Simulation summary

TiScBr6 (R-3) by PET-OMat-S (machine-learned potential) → E_f -1.53 eV per atom